Simulation summary

Formula & Case & Theory & TS distance between the Sb and Ga atoms that become bonded [Å] & TS distance between the H and Sb atoms that become bonded [Å] & R(Sb-H) in the transition-state geometry, bond broken [Å] & Lower bound on the size of the imaginary frequency along the reaction coordinate at the TS [cm⁻¹] \\
\hline
clean (110) face of GaSb & reaction SbH3(g) → SbH2* + H* (dissociative adsorption; SbH2 goes to the Ga atom and H to the Sb atom) at two bonded surface atoms (bare Ga and bare Sb), 1.58 nm² cell & r²SCAN+rVV10 & 2.81 & 2.10 & 2.26 & 460 \\